Simulation summary

Crystal, Space group, Case, Functional, Remark, Result
As3 In4 P1, P-43m, ε_biax = +2.4% in the (001) plane, GGA-PBE, -, energy difference ΔE with respect to the unstrained lattice 6.634 meV/atom; average in-plane stress (σxx + σyy)/2 (tensile > 0) 1.563 GPa
RuMnO4, Pmmm, -1% biaxial strain in the (001) plane, SevenNet-l3i5 (machine-learned potential), -, energy difference ΔE with respect to the unstrained lattice 3.304 meV/atom; average in-plane stress (σxx + σyy)/2 (tensile > 0) -5.335 GPa
FeB-type MnB, -, under uniaxial strain of +2% in the [100] direction, PET-OMat-S (machine-learned potential), -, energy difference ΔE with respect to the unstrained lattice 3.105 meV/atom; uniaxial tensile stress (negative in compression) 5.910 GPa
fluorite-type SrF2, -, ε_biax = -2.25% in the (001) plane, DFT-LDA, -, energy difference ΔE with respect to the unstrained lattice 7.353 meV/atom; average in-plane stress (σxx + σyy)/2 (tensile > 0) -3.526 GPa
In2 P2 Sr1, P63/mmc, under uniaxial strain of -3% in the [0001] direction, GGA-PBEsol, -, energy difference ΔE with respect to the unstrained lattice 6.673 meV/atom; uniaxial tensile stress (negative in compression) -2.735 GPa
K2 Nb1 O6 Ta1, P4/mmm, +5.4% [001]/[100] shear strain, GGA-PBE, doubtful: it includes the strain energy of another functional's geometry, energy difference ΔE with respect to the unstrained lattice 12.13 meV/atom
As1 Cd1 Hg1 I1, R3m, ε_biax = -3% in the (0001) plane, GGA-PBE, -, energy difference ΔE with respect to the unstrained lattice 17.77 meV/atom; average in-plane stress (σxx + σyy)/2 (tensile > 0) -2.711 GPa
smithsonite (ZnCO3), R-3c, -1.2% uniaxial strain along [0001], AM05, -, energy difference ΔE with respect to the unstrained lattice 0.426 meV/atom; uniaxial tensile stress (negative in compression) -1.320 GPa
RbAu, Pm-3m, "+2.25% biaxial strain in the (001) plane, other dimensions held", RPBE, -, energy difference ΔE with respect to the unstrained lattice 2.599 meV/atom; average in-plane stress (σxx + σyy)/2 (tensile > 0) 0.447 GPa
CdZnCl4, -, "sheet, +1% biaxial strain in its plane", PET-OMat-S (machine-learned potential), -, energy difference ΔE with respect to the unstrained lattice 1.133 meV/atom; mean in-plane 2D stress (positive = tensile) 0.438 N/m
rutile SnO2, P42/mnm, ε_biax = +1.5% in the (001) plane, PET-MAD-S 1.6 (machine-learned potential), -, energy difference ΔE with respect to the unstrained lattice 5.175 meV/atom; average in-plane stress (σxx + σyy)/2 (tensile > 0) 4.456 GPa
Ge3 O8 Si1, Immm, under uniaxial strain of -1.2% in the [100] direction, rigid-ion Morse (force field), -, energy difference ΔE with respect to the unstrained lattice 1.958 meV/atom; uniaxial tensile stress (negative in compression) -5.771 GPa
Mn5 Pt2 Re1, Amm2, "under uniaxial strain of -2.4% in the [001] direction, other dimensions fixed", MACE-MPA-0 (machine-learned potential), -, energy difference ΔE with respect to the unstrained lattice 6.763 meV/atom; uniaxial tensile stress (negative in compression) -6.948 GPa
Y2O3, R-3c, +0.75% biaxial strain in the (0001) plane, PET-OMAD-S (machine-learned potential), -, energy difference ΔE with respect to the unstrained lattice 1.877 meV/atom; average in-plane stress (σxx + σyy)/2 (tensile > 0) 2.656 GPa
Mo1 Se1 Te1, P63mc, ε_biax = -1.6% in the (0001) plane, PBE+D3(BJ), -, energy difference ΔE with respect to the unstrained lattice 7.093 meV/atom; average in-plane stress (σxx + σyy)/2 (tensile > 0) -3.190 GPa
Mg1 O5 Zn4, Cm, ε_biax = +0.5% in the (100) plane, GGA-PBEsol, -, energy difference ΔE with respect to the unstrained lattice 0.289 meV/atom; average in-plane stress (σxx + σyy)/2 (tensile > 0) 0.927 GPa